First-principles data

Within r2SCAN, Mg₂BaO₃ (Immm) is found to have a bulk modulus of 117 GPa. ZnLi₂GeS₄ (I4̄2m) was studied in r2SCAN, where its magnetic moment equals 0.0 μB per atom. RaSbO2I (Cmcm) was studied in r²SCAN+rVV10, where its density equals 6.55 g/cm³, its energy above competing phases equals -43 meV/atom and its cohesive energy equals 4.37 eV/atom. Within the RPA on the spins' coupling (on r²SCAN+U's orbitals), MgFe2Cr3O8 (R3m) is found to have a lead of parallel spins by the RPA of -44 meV per magnetic atom. MgTeO₄ (P2/c) was studied in r2SCAN, where its bulk modulus equals 141 GPa. full-Heusler FeCo₂Si was studied in OFR2, where its density equals 7.76 g/cm³ and its states at Fermi level equals 0.57 per eV per atom. Within r2SCAN, a (101̄1)-oriented AlFe₃Ho₂ surface (R3̄m) is found to have a surface energy of 1.7 J/m². Li₂B₂Se₅ (C2/c) was studied in diffusion Monte Carlo on cohesion (with LDA's fixed nodes, against r²SCAN), where its correction by diffusion Monte Carlo to the cohesive energy equals 0.05 eV per atom. a (001)-oriented Ga₂AgTb surface (Pnma) was studied in r2SCAN, where its work function equals 3.5 eV. Ni₄MnY (F4̄3m) was studied in r2SCAN, where its density equals 7.70 g/cm³, its energy above competing phases equals 15 meV/atom, its cohesive energy equals 4.64 eV/atom and its states at Fermi level equals 0.82 per eV per atom. Within r2SCAN, Sc6Ni2Ru (Immm) is found to have a bulk modulus of 89 GPa. Al₁₆Fe₇Ti₆ (Fm3̄m) was studied in r2SCAN, where its shear modulus equals 84 GPa and its Young's modulus equals 205 GPa. Sc₂Cu₂Sr₃O₅S₂ (I4/mmm) was studied in r2SCAN, where its density equals 4.83 g/cm³, its energy above competing phases equals 46 meV/atom and its cohesive energy equals 5.61 eV/atom. Within r²SCAN+rVV10, the (110) surface of TlSe-type TlInS2 (I4/mcm) is found to have an ionization energy of 4.8 eV. Within r2SCAN, Sc2Fe (P-1) is found to have a bulk modulus of 69 GPa. bradleyite (Na₃MgCO₇P) was studied in r²SCAN+U, where its formation energy equals -2.4 eV per atom. Fe3Pb2 (R-3m) was studied in r2SCAN, where its volume equals 18 Å³ per atom. Within r²SCAN+rVV10, a (111̄)-oriented Na₈As₂Se surface (C2/m) (remark: perhaps lowered by a distortion) is found to have a surface energy of 0.4 J/m². a (112)-oriented Ga₄V₂Dy surface (I4/mmm) was studied in r2SCAN, where its surface energy equals 1.5 J/m². Within HSE06, TbLi₃Te₃ (R3̄) (remark: 4f levels left out) is found to have a calculated band gap of 2.5 eV. Within the RPA on formation and cohesion (on r²SCAN's orbitals), RaSn (Cmcm) is found to have a cohesive energy by the RPA of 3.03 eV per atom. Within r2SCAN, Fe7Ni5 (Cmmm) is found to have a formation energy of 0.0 eV per atom. Within HSE06, SrNaBr₃ (R3̄) is found to have a calculated least direct gap of 5.68 eV. Within PBEsol+DMFT at 600 K with a fixed double counting, Ir₃Co₅ (C2/c) is found to have a magnetic ions' share of the states at the poorer edge of the gap by DMFT, taken as 0 if there is no gap or a wide band sets it of 0.00 %.